When LiMnNpS4 (C2/c) is calculated with DFT-r2SCAN, the effective density of states at the valence band edge at room temperature is 6.6e+19 per cm³, the separation of the two highest valence bands in the VBM spin channel is 0.08 eV and the energy separation between the spin-up and spin-down valence-band maxima is 0.91 eV.